First-principles data

amorphous 2:1:1 indium-gallium-zinc oxide, O atom (of a hydroxyl; neighbours Ga at 1.94 Å (which has 4 O), Zn at 2.19 Å (5 O), Zn at 2.31 Å (4 O); H at 0.973 Å; 0.97 Å from the defect) at interstitial H (charge +1; as a hydroxyl; nearest metals Zn at 2.4 Å, Ga at 2.5 Å, In at 2.7 Å, Zn at 2.8 Å and Ga at 3.1 Å) by LAK with a full core hole on r2SCAN geometries (remark: such values missed their lab check; a learned potential made the glass) → shift of the onset of the O K-edge absorption (relative to the same atom without the defect) 1.71 eV, shift of the centroid of the O K-edge absorption (relative to the same atom without the defect) 0.71 eV
amorphous In-Zn oxide (In:Zn = 5:1), O atom (of a hydroxyl; neighbours Zn at 2.06 Å (which has 4 O), In at 2.23 Å (6 O), In at 2.28 Å (5 O); H at 0.982 Å; 0.98 Å from the defect) at interstitial H (charge +1; as a hydroxyl; nearest metals In at 2.4 Å, Zn at 2.5 Å, In at 2.6 Å, Zn at 2.9 Å and In at 3.2 Å) by LAK with a full core hole on r2SCAN geometries (remark: such values missed their lab check; a learned potential made the glass) → shift of the onset of the O K-edge absorption (relative to the same atom without the defect) 2.00 eV, shift of the centroid of the O K-edge absorption (relative to the same atom without the defect) 0.88 eV